DFT results

YCl in R-3m, rhombohedral, 2D sheet, 2-layer slab | r²SCAN+D3(BJ) | mean distance to the nearest neighbour: 2.765 Å | height between the outermost atoms: 15.64 Å | mean spacing of the layers: 9.316 Å
VCoSi(100) slab in Pnma, orthorhombic, d_slab = 6.0 Å | GGA-PBE | mean distance to the nearest neighbour: 2.319 Å | distance between the film's outermost nuclei: 5.740 Å | shortest distance between two atoms: 2.243 Å
hcp Ru in P63/mmc, (10-10) surface, 7.0 Å film | GGA-PBEsol | mean distance to the nearest neighbour: 2.596 Å | distance between the film's outermost nuclei: 5.181 Å | shortest distance between two atoms: 2.593 Å
ScBi3Sb4Se4Te8, 2D sheet | GGA-PBE | mean distance to the nearest neighbour: 2.932 Å | height between the outermost atoms: 7.237 Å | lattice constant a: 8.513 Å | lattice constant b: 14.77 Å | mean distance from Bi to its 6 nearest neighbours: 3.099 Å | mean distance from Sc to its 6 nearest neighbours: 2.878 Å
ThOs2Si2(100) slab in I4/mmm, tetragonal, d_slab = 4.2 Å | r²SCAN | mean distance to the nearest neighbour: 2.480 Å | distance between the film's outermost nuclei: 2.817 Å | shortest distance between two atoms: 2.337 Å
L12 Ni3Fe(111) slab in Pm-3m, cubic, d_slab = 8.2 Å | GGA-PBE | mean distance to the nearest neighbour: 2.451 Å | distance between the film's outermost nuclei: 6.077 Å | shortest distance between two atoms: 2.431 Å
WMn2Sn in Fm-3m, (110) surface, 8.6 Å film | GGA-PBE (remark: doubtful) | mean distance to the nearest neighbour: 2.489 Å | distance between the film's outermost nuclei: 7.329 Å | shortest distance between two atoms: 2.433 Å
W2Te3S, 2D sheet | GGA-PBEsol | mean distance to the nearest neighbour: 2.595 Å | height between the outermost atoms: 4.222 Å | lattice constant a: 6.680 Å | lattice constant b: 12.18 Å | mean distance from Te to its 3 nearest neighbours: 2.745 Å | mean distance from S to its 3 nearest neighbours: 2.451 Å
RuNiSi2 in P4/mmm, (110) surface, 8.2 Å film | GGA-PBEsol | mean distance to the nearest neighbour: 2.411 Å | distance between the film's outermost nuclei: 6.283 Å | shortest distance between two atoms: 2.352 Å
AlB3N3P(010) slab in Cm, monoclinic, d_slab = 5.6 Å | GGA-PBEsol | mean distance to the nearest neighbour: 1.546 Å | distance between the film's outermost nuclei: 4.827 Å | shortest distance between two atoms: 1.356 Å
TiSi(100) slab in Cmmm, orthorhombic, d_slab = 14.5 Å | GGA-PBEsol | mean distance to the nearest neighbour: 2.613 Å | distance between the film's outermost nuclei: 12.75 Å | shortest distance between two atoms: 2.594 Å
LuCoMnSi2(100) slab in I-4m2, tetragonal, d_slab = 3.9 Å | GGA-PBE | mean distance to the nearest neighbour: 2.414 Å | distance between the film's outermost nuclei: 3.200 Å | shortest distance between two atoms: 2.250 Å
Ta2O5 in Cmmm, (010) surface, 13.1 Å film | GGA-PBE | mean distance to the nearest neighbour: 1.943 Å | distance between the film's outermost nuclei: 11.11 Å | shortest distance between two atoms: 1.894 Å
PbSnO2 in P4/nmm, tetragonal, 2D sheet, 4-layer slab | rev-vdW-DF2 | mean distance to the nearest neighbour: 2.279 Å | height between the outermost atoms: 17.62 Å | mean spacing of the layers: 5.096 Å
ZrWC(11-20) slab in P3m1, trigonal, d_slab = 4.7 Å | GGA-PBEsol | mean distance to the nearest neighbour: 2.090 Å | distance between the film's outermost nuclei: 3.243 Å | shortest distance between two atoms: 2.007 Å
Na2MnCl4 in Pbam, (010) surface, 17.6 Å film | GGA-PBEsol | mean distance to the nearest neighbour: 2.555 Å | distance between the film's outermost nuclei: 16.29 Å | shortest distance between two atoms: 2.410 Å
WMoTe4 in Cm, sheet, 1 layer | rVV10 | mean distance to the nearest neighbour: 2.764 Å | height between the outermost atoms: 3.658 Å | lattice constant a: 3.592 Å | lattice constant b: 6.224 Å
TiW3Al2C2 in P3m1, (11-20) surface, 6.0 Å film | GGA-PBEsol | mean distance to the nearest neighbour: 2.197 Å | distance between the film's outermost nuclei: 4.869 Å | shortest distance between two atoms: 2.002 Å
PbSnSe2 in R-3m, (11-20) surface, 8.7 Å film | GGA-PBE | mean distance to the nearest neighbour: 2.813 Å | distance between the film's outermost nuclei: 6.566 Å | shortest distance between two atoms: 2.781 Å
HgMg3S2Te2(11-20) slab in P3m1, trigonal, d_slab = 10.8 Å | GGA-PBEsol | mean distance to the nearest neighbour: 2.516 Å | distance between the film's outermost nuclei: 9.733 Å | shortest distance between two atoms: 2.358 Å
LaNbO4(001) slab in I41/a, tetragonal, d_slab = 11.5 Å | GGA-PBEsol | mean distance to the nearest neighbour: 1.953 Å | distance between the film's outermost nuclei: 10.37 Å | shortest distance between two atoms: 1.822 Å
Bi3SbS2Te4 in Cm, sheet, 1 layer | r²SCAN+D3(BJ) | mean distance to the nearest neighbour: 2.929 Å | height between the outermost atoms: 7.387 Å | lattice constant a: 4.225 Å | lattice constant b: 7.314 Å
InI, (001) film, about 12 Å thick, with K for the outermost In | GGA-PBEsol | mean distance to the nearest neighbour: 3.281 Å | height between the outermost atoms: 9.848 Å | distance from a replaced site to the nearest atom of the rest of the film: 3.472 Å
Co2Al5 in C2/m, (001) surface, 5.9 Å film | DFT-LDA | mean distance to the nearest neighbour: 2.396 Å | distance between the film's outermost nuclei: 5.324 Å | shortest distance between two atoms: 2.386 Å